Formula, Symmetry, Functional, Energy difference ΔE with respect to the I-42d phase [meV/atom]
CuInS2, R3m, r²SCAN, 72.82